Simulation summary

## NbIr (P4/mmm), under uniaxial strain of -1% in the [001] direction
DFT-r2SCAN results
remark: doubtful
energy relative to the unstrained cell: 2.041 meV/atom

## V6InSn (Pm-3)
DFT-r2SCAN results
volume: 15.1 Å³ per atom

## VTiSe₃Te (Pm)
rev-vdW-DF2 results
formation energy: -0.81 eV per atom

## ordered Sn₂.₅Ge₀.₅Pb₂ (Cm)
MACE-MPA-0 (machine-learned potential) results
lowest optical phonon at the zone centre (negative if imaginary): 24.21 cm⁻¹

## C₁₂H₁₆CdN₂S₈ (C2/m)
r2SCAN+D3(BJ) results
mean distance from the S site to its first shell of neighbours: 1.474 Å

## Mn₂FeCoC₄ (I4̄), at the lattice parameters of Mn₂FeCoN₄
DFT-PBEsol results
magnetic moment: 0.12 μB per atom

## Re3Si (Pm-3n)
MACE-MPA-0 (machine-learned potential) results
remark: without LO-TO splitting
highest zone-center phonon: 320 cm⁻¹

## C₈H₂₈F₆N₂O₄V₂ (P1̄), under 0.5 GPa
r2SCAN+rVV10 results
magnetic moment: 0.04 μB per atom

## La2Zr2O7 (Fd-3m), -1% biaxial strain in the (001) plane
DFT-HSE06 results
electron effective mass: 0.86 electron masses

## C5H12S4 (I-4)
r2SCAN+rVV10 results
density: 1.404 g/cm³
mean distance to the nearest neighbour: 1.210 Å
lattice constant a: 7.560 Å
lattice constant c: 8.294 Å
mean distance from the S site to its first shell of neighbours: 1.348 Å

## MnRh₂Ni₆ (C2/m)
DFT-r2SCAN results
computed band gap: 0.00 eV

## YCdAl (P6₃/mmc)
DFT-r2SCAN results
formation energy: -0.44 eV per atom